We ran HSE06 on r²SCAN geometries on a Ga atom (bonded to 4 O; 3.59 Å from the defect) at an O vacancy holding one H (charge -1; as H on metal; the missing O was bonded to 2 In and 2 Ga; nearest metals In at 1.6 Å, In at 2.1 Å, Ga at 2.2 Å, Ga at 2.3 Å and Zn at 3.4 Å) in amorphous In-Ga-Zn oxide (In:Ga:Zn = 2:3:1) (remark: such values missed their lab check; a learned potential made the glass; metals trap two of the electrons, and in HSE06 such forms are almost never as stable as charge +1) and found that its C_Q (e²qQ/h) of ⁷¹Ga is 13.9 MHz.
We ran r²SCAN on a Ga atom (bonded to 4 O; 3.42 Å from the defect) at an O vacancy (charge +2; the missing O was bonded to 1 In, 1 Ga and 2 Zn; nearest metals Ga at 2.2 Å, Zn at 2.2 Å, Zn at 2.3 Å, In at 2.5 Å and Zn at 2.9 Å) in amorphous In-Ga-Zn-O (In:Ga:Zn = 1:3:6) (remark: such values missed their lab check; a learned potential made the glass) and found that its C_Q (e²qQ/h) of ⁷¹Ga is 10.4 MHz and its ηQ is 0.57.
When a Ga atom (bonded to 5 O; 3.89 Å from the defect) at an O vacancy with one H 2.8 Å away (charge -1; as H on metal; the missing O was bonded to 2 In and 2 Ga; the metals nearest to the vacant site are In at 1.8 Å, Ga at 1.9 Å, In at 2.2 Å, Ga at 2.5 Å and Ga at 3.6 Å) in In-Ga-O in the amorphous phase (In:Ga at. ratio 2:1) is calculated with HSE06 on r²SCAN geometries (remark: such values missed their lab check; a learned potential made the glass; metals trap two of the electrons, and in HSE06 such forms are almost never as stable as charge +1; includes a lasting rearrangement of the glass), the C_Q (e²qQ/h) of ⁷¹Ga is -17.6 MHz.
When a Ga atom (bonded to 5 O; 2.84 Å from the defect) at an O vacancy holding one H (charge -1; as H on metal; the missing O was bonded to 1 In and 2 Zn; nearest metals Zn at 1.2 Å, In at 1.8 Å, Zn at 2.0 Å, Zn at 3.2 Å and Zn at 3.3 Å) in amorphous In-Ga-Zn-O (In:Ga:Zn = 2:1:3) is calculated with LAK on r²SCAN geometries (remark: such values missed their lab check; a learned potential made the glass; it may ionize in a larger cell; metals trap two of the electrons, and in HSE06 such forms are almost never as stable as charge +1), the C_Q (e²qQ/h) of ⁷¹Ga is 12.8 MHz.
When a Ga atom (bonded to 5 O and 1 H; to 5 O without the defect; 1.89 Å from the defect) at interstitial H (charge -1; as H on metal; nearest metals In at 1.8 Å, Ga at 1.9 Å, Ga at 2.7 Å, Ga at 3.2 Å and In at 3.2 Å) in amorphous In-Ga-Zn-O (In:Ga:Zn = 2:1:1) is calculated with r²SCAN (remark: such values missed their lab check; a learned potential made the glass; the structure isn't a minimum in HSE06; usually not the lowest form at this charge; includes a lasting rearrangement of the glass), the C_Q (e²qQ/h) of ⁷¹Ga is 6.7 MHz and the ηQ is 0.50.
When a Ga atom (bonded to 4 O; 3.58 Å from the defect) at interstitial H (charge -1; as H on metal; nearest metals Zn at 1.7 Å, Zn at 1.7 Å, Ga at 2.6 Å, Ga at 3.0 Å and Zn at 3.6 Å) in amorphous In-Ga-Zn-O (In:Ga:Zn = 1:3:2) is calculated with HSE06 on r²SCAN geometries (remark: such values missed their lab check; a learned potential made the glass; usually not the lowest form at this charge), the C_Q (e²qQ/h) of ⁷¹Ga is 20.9 MHz.
We ran r²SCAN on a Ga atom (bonded to 4 O; 3.03 Å from the defect) at interstitial H (charge -1; as H on metal; nearest metals Ga at 1.6 Å, In at 2.3 Å, Ga at 3.0 Å, In at 3.1 Å and Ga at 3.2 Å) in amorphous In-Ga oxide (In:Ga = 1:5) (remark: such values missed their lab check; a learned potential made the glass; usually not the lowest form at this charge) and found that its C_Q (e²qQ/h) of ⁷¹Ga is -10.4 MHz and its ηQ is 0.68.
We ran r²SCAN on a Ga atom (bonded to 5 O; 3.48 Å from the defect) at an O vacancy with one H 2.3 Å away (charge -1; as H on metal; the missing O was bonded to 2 In and 2 Ga; the metals nearest to the vacant site are In at 1.8 Å, Ga at 2.2 Å, In at 2.4 Å, Ga at 2.4 Å and In at 2.8 Å) in amorphous In-Ga-Zn-O (In:Ga:Zn = 3:2:1) (remark: such values missed their lab check; a learned potential made the glass; metals trap two of the electrons, and in HSE06 such forms are almost never as stable as charge +1; the sign means little, as η is near 1) and found that its C_Q (e²qQ/h) of ⁷¹Ga is -20.1 MHz and its ηQ is 0.90.
We ran HSE06 on r²SCAN geometries on a Ga atom (bonded to 4 O at 1.83 to 1.93 Å) in amorphous Ga-Zn oxide (Ga:Zn = 5:1) (defect-free, quenched sample 8) (remark: such values missed their lab check; a learned potential made the glass; the sign means little, as η is near 1) and found that its C_Q (e²qQ/h) of ⁷¹Ga is 19.1 MHz.
We ran LAK on r²SCAN geometries on a Ga atom (neighbours O at 1.89, 1.89, 1.91, 2.00 and 2.07 Å; nearest metal Ga at 3.08 Å; 2.56 Å from the defect) at interstitial H (charge +1; as a hydroxyl; nearest metals Ga at 2.3 Å, Ga at 2.5 Å, Ga at 2.6 Å, In at 2.8 Å and In at 2.9 Å) in In-Ga-O in the amorphous phase (In:Ga at. ratio 1:2) (remark: such values missed their lab check; a learned potential made the glass) and found that its C_Q (e²qQ/h) of ⁷¹Ga is 34.7 MHz and its ηQ is 0.34.
We ran HSE06 on r²SCAN geometries on a Ga atom (bonded to 4 O; 3.77 Å from the defect) at interstitial H (charge +1; as a hydroxyl; nearest metals Ga at 2.3 Å, Ga at 2.6 Å, In at 2.7 Å, Zn at 3.0 Å and Ga at 3.2 Å) in amorphous In-Ga-Zn-O (In:Ga:Zn = 1:4:1) (remark: such values missed their lab check; a learned potential made the glass) and found that its C_Q (e²qQ/h) of ⁷¹Ga is 16.5 MHz.
When a Ga atom (bonded to 4 O at 1.82 to 1.99 Å) in glassy Ga2O3 (pristine structure from quench run 5) is calculated with r²SCAN (remark: such values missed their lab check; a learned potential made the glass), the C_Q (e²qQ/h) of ⁷¹Ga is 21.9 MHz and the ηQ is 0.51.
We ran LAK on r²SCAN geometries on a Ga atom (bonded to 5 O; 2.73 Å from the defect) at interstitial H (charge -1; as a hydroxyl; nearest metals Zn at 2.2 Å, Zn at 2.5 Å, Ga at 2.5 Å, Ga at 2.7 Å and Ga at 2.7 Å) in Ga-Zn-O in the amorphous phase (Ga:Zn at. ratio 2:1) (remark: such values missed their lab check; a learned potential made the glass; the structure isn't a minimum in HSE06; metals trap two of the electrons; includes a lasting rearrangement of the glass) and found that its C_Q (e²qQ/h) of ⁷¹Ga is -17.5 MHz.
We ran r²SCAN on a Ga atom (bonded to 4 O at 1.81 to 1.97 Å) in Ga-Zn-O in the amorphous phase (Ga:Zn at. ratio 1:1) (pristine structure from quench run 8) (remark: such values missed their lab check; a learned potential made the glass) and found that its C_Q (e²qQ/h) of ⁷¹Ga is -20.3 MHz and its ηQ is 0.88.
We ran LAK on r²SCAN geometries on a Ga atom (neighbours O at 1.82, 1.83 and 1.84 Å; H at 1.59 Å; nearest metal In at 2.84 Å; 1.59 Å from the defect) at an O vacancy holding one H (charge +1; as H on metal; the missing O was bonded to 2 In, 1 Ga and 1 Zn; nearest metals Ga at 1.8 Å, Zn at 2.3 Å, In at 2.6 Å, In at 2.9 Å and In at 3.1 Å) in amorphous In-Ga-Zn-O (In:Ga:Zn = 3:1:1) (remark: such values missed their lab check; a learned potential made the glass) and found that its C_Q (e²qQ/h) of ⁷¹Ga is 16.4 MHz and its ηQ is 0.35.
We ran HSE06 on r²SCAN geometries on a Ga atom (with a share of the trapped electrons; neighbours O at 1.87, 1.88 and 1.91 Å; nearest metal Ga at 2.70 Å; 1.58 Å from the defect) at an O vacancy (charge 0; the missing O was bonded to 1 In and 2 Ga; nearest metals Ga at 1.5 Å, Ga at 1.6 Å, In at 2.3 Å, Zn at 2.9 Å and Zn at 2.9 Å) in amorphous In-Ga-Zn-O (In:Ga:Zn = 1:2:1) (remark: such values missed their lab check; a learned potential made the glass; the sign means little, as η is near 1) and found that its C_Q (e²qQ/h) of ⁷¹Ga is -8.2 MHz and its ηQ is 0.89.